1. gaseous triazole, name: 1,2,4-triazole: binary-encounter-Bethe (BEB) theory on Hartree-Fock orbitals with an ωB97M-V threshold (remark: not checked against measurements) total EI cross section (12 eV) 0.234 Å², total EI cross section (15 eV) 1.02 Å², total EI cross section (20 eV) 2.57 Å², total EI cross section (30 eV) 5.26 Å², total EI cross section (50 eV) 7.89 Å², total EI cross section (70 eV) 8.69 Å²
2. gas-phase reaction MoCl5(SMe2) → MoCl5 + Me2S: ωB97M-V//PBE0-D3(BJ) (remark: this method missed its lab check) bond dissociation enthalpy at 298 K 79.8 kJ mol⁻¹, Δ_rG (298 K, 1 bar) 31 kJ mol⁻¹, Δ_rG (500 K, 1 bar) -3 kJ mol⁻¹, Δ_rG (700 K, 1 bar) -36 kJ mol⁻¹